Computed values

RPBE//rev-vdW-DF2 run on reaction Mo(CH2CHCH2)Cp(CO)2* → Mo(CH2CHCH2)Cp(CO)* + CO* on Mo(110) precovered with 1.7 CH2CHCH2 per nm², slab area 1.75 × 10⁻¹⁴ cm² per cell (remark: an adsorbed state may be short-lived) finished: transition-state energy relative to the adsorbed reactant = 0.19 eV
RPBE//rev-vdW-DF2 run on reaction Ru(dmbd)(CO)3* → Ru(CH3C(CH)C(CH2)CH3)(CO)3* + H* on Ru(0001) precovered with 10.1 H per nm², 1.59 nm² cell, dmbd: 2,3-dimethylbutadiene (remark: the search may have missed a lower arrangement of the layer) finished: transition-state energy relative to the adsorbed reactant = 0.66 eV, transition-state energy relative to the gas-phase reactant = 0.39 eV
RPBE//rev-vdW-DF2 run on dissociation of adsorbed SiHF₂ into SiF₂* and H* on Si-terminated Mo₃Si(110) finished: transition-state energy relative to the adsorbed reactant = 0.42 eV
optB88-vdW//rev-vdW-DF2 run on the reaction CH3C(C)OH* → CH3C(C)O* + H* on Ir(111) (remark: the same calculation in rev-vdW-DF2 missed its lab check) finished: transition-state energy relative to the adsorbed reactant = 0.44 eV
optB88-vdW//rev-vdW-DF2 run on loss of one Br atom from adsorbed SiBrCl₂ to the surface, forming SiCl₂* and Br*, on Si-terminated TiSi₂ (C54) (111) (remark: the same calculation in rev-vdW-DF2 missed its lab check) finished: transition-state energy relative to the adsorbed reactant = 0.13 eV
rev-vdW-DF2 run on cleavage of oxygen from surface-bound HCHO, with CH₂ and O both staying adsorbed, on tetragonal WSi₂(112) terminated by silicon (remark: this method missed its lab check; the surface itself rearranges) finished: transition-state energy relative to the adsorbed reactant = 0.81 eV, transition-state energy relative to the gas-phase reactant = -1.06 eV
RPBE//rev-vdW-DF2 run on the reaction SiHCH2CHCH2* → CH2CHCH2* + SiH* on Ni-terminated δ-Ni2Si(100) (axes b < a < c) finished: transition-state energy relative to the adsorbed reactant = 0.72 eV
optB88-vdW//rev-vdW-DF2 run on dissociation of adsorbed COH into adsorbed CO and H on the N/Ti-terminated TiN(100) surface (remark: the same calculation in rev-vdW-DF2 missed its lab check) finished: transition-state energy relative to the adsorbed reactant = 0.83 eV
optB88-vdW//rev-vdW-DF2 run on surface reaction SiH₂N(C(CH₃)(NCH₃))(CH₃)(ads) → Me-amd(ads) + SiH₂(ads) on RhSi(011) (MnP structure, Si termination, b < a < c), Me-amd: N,N'-dimethylacetamidinate (remark: the same calculation in rev-vdW-DF2 missed its lab check) finished: transition-state energy relative to the adsorbed reactant = 0.44 eV
RPBE//rev-vdW-DF2 run on reaction Rh(acac)(cod)* → Rh(acac)* + cod* on Rh(111) precovered with 3.8 NH per nm², 1.57 nm² cell, acac: acetylacetonate, cod: 1,5-cyclooctadiene (remark: DFT didn't follow the whole path; the reactant is unbound in this method, so this means little) finished: transition-state energy relative to the adsorbed reactant = 2.17 eV
RPBE//rev-vdW-DF2 run on dissociation of adsorbed C₂H₅ into C₂H₄* and H* on Si-terminated NiSi₂(111) finished: transition-state energy relative to the adsorbed reactant = 1.77 eV
rev-vdW-DF2 run on scission of TiCl₃* into TiCl₂* and Cl* on γ-TiAl(110) terminated by Al (remark: this method missed its lab check) finished: transition-state energy relative to the adsorbed reactant = 0.40 eV
rev-vdW-DF2 run on reaction SiBr* → Br* + Si* on Si-terminated TiSi(210) (axes b < c < a) (remark: this method missed its lab check) finished: transition-state energy relative to the adsorbed reactant = 0.06 eV
RPBE//rev-vdW-DF2 run on surface reaction cyclo[CH(SiH₂)CHCHCHCH]* → (C5H5)* + SiH₂* over the Si-terminated (10-12) plane of NbSi₂ finished: transition-state energy relative to the adsorbed reactant = 0.86 eV
RPBE//rev-vdW-DF2 run on the reaction CH3CH2CH2* → CH3CH2CH* + H* on Al-terminated RuAl(100) finished: transition-state energy relative to the adsorbed reactant = 2.02 eV
RPBE//rev-vdW-DF2 run on dissociation of adsorbed AlFI₃ into AlI₃* and F* on Al-terminated Al₃Ti(110) (remark: the path may rise further; only an estimate, as no saddle converged; further bonds break past the saddle) finished: transition-state energy relative to the adsorbed reactant = 1.03 eV
r2SCAN+rVV10//rev-vdW-DF2 run on dissociation of adsorbed AlH₂F into adsorbed AlH₂ and F on the Al/Co-terminated CoAl(110) surface (remark: the same calculation in rev-vdW-DF2 missed its lab check; the slab's lower magnetic state isn't used) finished: transition-state energy relative to the adsorbed reactant = 1.46 eV, transition-state energy relative to the gas-phase reactant = -2.55 eV
optB88-vdW//rev-vdW-DF2 run on the reaction Ru(chd)(CO)3* → Ru(chd)(CO)2* + CO* on Ru/Si-terminated CsCl-type RuSi(110) precovered with 12.9 Si per nm², 1.7 nm² cell, chd: 1,3-cyclohexadiene (remark: the same calculation in rev-vdW-DF2 missed its lab check on clean surfaces' barriers) finished: transition-state energy relative to the adsorbed reactant = 1.02 eV, transition-state energy relative to the gas-phase reactant = 0.13 eV
RPBE//rev-vdW-DF2 run on Co(CH₂CHCH₂)(CO)₃* → Co(CH₂CHCH₂)(CO)₂* + CO* on Si-terminated CoSi₂(111) (remark: an adsorbed state has a lower form, perhaps behind a barrier; the reactant is unbound in this method, so this means little) finished: transition-state energy relative to the adsorbed reactant = 0.84 eV
optB88-vdW//rev-vdW-DF2 run on dissociation of adsorbed CH₃O into adsorbed CH₃ and O on the Al/Ir-terminated IrAl(110) surface (remark: the same calculation in rev-vdW-DF2 missed its lab check) finished: transition-state energy relative to the adsorbed reactant = 1.49 eV
rev-vdW-DF2 run on cleavage of bromine from surface-bound SiBr₂N(CH₃)₂, with SiBrN(CH₃)₂ and Br both staying adsorbed, on tetragonal MoSi₂(112) terminated by silicon (remark: this method missed its lab check) finished: transition-state energy relative to the adsorbed reactant = 0.09 eV
optB88-vdW//rev-vdW-DF2 run on dissociation of adsorbed Al(CH₃)Cl into adsorbed Al(CH₃) and Cl on the Al/Sc-terminated Al₃Sc(111) surface (remark: the same calculation in rev-vdW-DF2 missed its lab check) finished: transition-state energy relative to the adsorbed reactant = 0.20 eV
r2SCAN+rVV10//rev-vdW-DF2 run on the reaction Al(C2H5)F2* → AlF2* + C2H5* on Al/Ni-terminated NiAl(110) (remark: the same calculation in rev-vdW-DF2 missed its lab check) finished: transition-state energy relative to the adsorbed reactant = 0.87 eV, transition-state energy relative to the gas-phase reactant = -1.26 eV
RPBE//rev-vdW-DF2 run on reaction Ta((CH3)3CN)(NH2)* → Ta((CH3)3CN)* + NH2* on N-terminated ε-TaN(10-11) finished: transition-state energy relative to the adsorbed reactant = 0.98 eV